With r2SCAN+rVV10, we obtain for Pca2₁ ZrO₂ with Y on 9.38% and V on 9.38% of the cation sites (stress-free, one quasi-random Zr26Y3V3O64 cell, single domain, axis 1 the long one and 3 along the polarization as counted from fluorite) (remark: not checked against measurements; the polar phase is strongly distorted) an e31 of -3.00 C/m², an e32 of -2.98 C/m², an e15 of -1.20 C/m² and an e24 of 0.76 C/m².